Q: What does RPBE on r2SCAN geometries give for Nb on W's site in WN (Pm-3m) (rich limits set by the pure elements or spontaneous vacancies, ignoring other compounds) (remark: not checked against measurements)?
A: The solution energy of Nb under W-rich conditions, relative to bulk Nb is -0.83 eV and the solution energy of Nb under N-rich conditions, relative to bulk Nb is -1.31 eV.

Task: estimate the DFT (r2SCAN) result for Nb-site Ir (Ir_Nb) in hexagonal niobium nitride (NbN) (P-6m2, No. 187) (rich limits set by the pure elements or spontaneous vacancies, ignoring other compounds) (remark: not checked against measurements).
Answer: solution energy of Ir under Nb-rich conditions, relative to bulk Ir 4.72 eV and solution energy of Ir under N-rich conditions, relative to bulk Ir 2.06 eV